{"compound": "1 ML H(fcc)/Ru(0001)", "system": "reaction Hf(NEtMe)4 → Hf(NEtMe)3* + NEtMe* (Hf(NEtMe)4 = tetrakis(ethylmethylamido)hafnium), 1.01 nm² cell", "method": "rev-vdW-DF2//r2SCAN+rVV10", "remark": "r2SCAN+rVV10 missed its lab check on barriers; a lower path may exist; crowded by its periodic images", "Ea from the adsorbed state [eV]": 1.30, "ETS relative to the separated reactants [eV]": 0.24}
{"compound": "a-HfO₂ (6.7 OH/nm²)", "system": "HfCl4 adsorbed on a full inhibitor layer of p-toluidine (bound by toluidine + OH* → C7H8N* + H2O; 4.2 per nm²), less one molecule per cell,, 1.19 nm² cell", "method": "rev-vdW-DF2//r2SCAN+rVV10", "remark": "not checked against measurements; includes a rearrangement of the surface; it binds more strongly between the inhibitors; one patch of a glass that a learned potential made", "energy change on adsorption of the intact molecule (negative if bound) [eV]": -0.46}